MS-B86bl gives NbCu (space group P4/nmm) a ΔE_f of 0.15 eV/atom.
r2SCAN+SOC gives hexagonal Y3RuTl3Ge2 (space group #189) a ΔE_f of -0.52 eV/atom.